First-principles data

| compound | space group | system | method | result |
|---|---|---|---|---|
| BaCaO2 | Pnma | holes | r2SCAN+SOC | Seebeck coefficient at 900 K and a carrier concentration of 1e+18 cm⁻³ 760 μV/K; Seebeck coefficient at 900 K and a carrier concentration of 1e+19 cm⁻³ 561 μV/K; Seebeck coefficient at 900 K and a carrier concentration of 1e+20 cm⁻³ 364 μV/K; Seebeck coefficient at 900 K and a carrier concentration of 1e+21 cm⁻³ 178 μV/K |
| HoRhGe2 | Immm | - | r2SCAN | resistivity temperature coefficient α at room temperature 0.35 % per K; electrical resistivity at 77 K 6.9 μΩ·cm; 8 nm wire resistivity at room temperature along the best of three axes 24 μΩ·cm; 300 K current-weighted mean free path of conduction electrons 7.6 nm; Drude momentum relaxation time at room temperature 12 fs; carrier thermal conductivity at room temperature according to the Wiedemann–Franz law 20 W m⁻¹ K⁻¹ |